Within HSE06, SiGe₂N₄ (P2₁/m) is found to have a computed band gap of 4.52 eV.